compound  method  remark  result
GB diffusion of Si in fcc Rh, Σ9 (221)[1-10] symmetric tilt boundary  RPBE  the same calculation in r2SCAN missed its lab check  activation energy including any defect formation (along [1-10]) 0.76 eV; activation energy including any defect formation (along [11-4]) 2.40 eV; activation energy in the easiest direction minus the bulk's -1.85 eV; activation energy in the easiest direction minus the bulk's, plus the segregation energy -2.40 eV
grain boundary diffusion of Pd along the Σ5 (210)[001] symmetric tilt grain boundary in fcc Ir  PBEsol  the same calculation in r2SCAN missed its lab check  activation energy including any defect formation (along [001]) 3.43 eV; activation energy including any defect formation (along [1-20]) 3.44 eV; activation energy in the easiest direction minus the bulk's -1.12 eV; activation energy in the easiest direction minus the bulk's, plus the segregation energy -1.64 eV
grain-boundary diffusion of Ag along the (11-22)[1-100] symmetric tilt boundary of hcp Ru  r2SCAN  this method missed its lab check  activation energy including any defect formation (along [1-100]) 4.04 eV; activation energy including any defect formation (along [11-2-3]) 3.53 eV; activation energy in the easiest direction minus the bulk's -1.26 eV; activation energy in the easiest direction minus the bulk's, plus the segregation energy -1.73 eV
grain boundary diffusion of H in bcc W along the Σ3(111)[1-10] symmetric tilt boundary  RPBE  the same calculation in r2SCAN missed its lab check  activation energy including any defect formation (along [1-10]) 0.65 eV; activation energy including any defect formation (along [11-2]) 0.65 eV; activation energy in the easiest direction minus the bulk's 0.45 eV; activation energy in the easiest direction minus the bulk's, plus the segregation energy -0.65 eV